non-crystalline SiO₂ carrying 4.1 Si-CH₃ terminations per nm² of surface, C atom (in a molecule with no bond to the surface; bonded to 2 H, O and C; one of 4 alike) of intact adsorbed Si(OEt)4, surface coverage 0.69 nm⁻² / HSE06 ΔSCF on r²SCAN+rVV10 geometries (remark: not checked against measurements; one small patch, and a learned potential made the glass) / core-level C 1s binding-energy shift (relative to C bonded to 2 H, O and C in gaseous Si(OEt)4): -1.02 eV